A complex of a N atom occupying an O lattice site and a N atom occupying an O lattice site (N(O)–N(O)) in monoclinic HfO2 in #14 (3-fold Hf-coordinated O site (mean distance 2.08 Å) and 3-fold Hf-coordinated O site (mean distance 2.08 Å), total magnetic moment 1 μB for q = +3 and 2 μB for q = +2, metastable configuration for q = +3) was studied in DD-r2SCAN (remark: it has rearranged away from the named sites; the spin is unsure; such values missed their lab check), where its Franck–Condon shift dFC in charge state +3, from the geometry of charge state +2 equals 1.37 eV, its Huang-Rhys parameter for charge state +3, from the relaxed geometry of charge state +2 equals 34, its effective phonon frequency ħΩ for charge state +3 in the +3/+2 configuration coordinate diagram equals 35 meV, its Franck–Condon shift dFC in charge state +2, from the geometry of charge state +3 equals 1.43 eV, its Huang-Rhys parameter for charge state +2, from the relaxed geometry of charge state +3 equals 36 and its effective phonon frequency ħΩ for charge state +2 in the +3/+2 configuration coordinate diagram equals 36 meV.
Within HSE06, As on Te's site in zinc-blende CdTe in F-43m (net spin 1 μB at charge 0 and 0 μB at charge -1) (remark: one charge is never the lowest (negative U); from an extrapolated curve; such values missed their lab check) is found to have a Franck–Condon shift dFC in charge state 0, from the geometry of charge state -1 of 0.11 eV and a Huang-Rhys parameter for charge state 0, from the relaxed geometry of charge state -1 of 13.